Calculated properties

At the strained cells' levels (r2SCAN, without spin-orbit coupling) level, Rb₂InAlSn₄ [P2₁] (temperature: 900, bands: hse06, carriers: electrons, doping: 19) shows a CBM deformation potential E_def of 2.3 eV. At the strained cells' levels (r2SCAN, without spin-orbit coupling) level, Cu₆HfTaTe₇I [Cm] shows a CBM deformation potential E_def of 1.5 eV. According to strained cells' levels (r2SCAN, without spin-orbit coupling), Hg₂BeTe₃ [Cc] (temperature: 900, bands: hse06, carriers: electrons, doping: 19) has a CBM deformation potential E_def of 6.0 eV. According to strained cells' levels (r2SCAN, without spin-orbit coupling), CaZn₂As₂ [P-3m1] (temperature: 600, bands: hse06, carriers: electrons, doping: 19) has a CBM deformation potential E_def of 6.7 eV.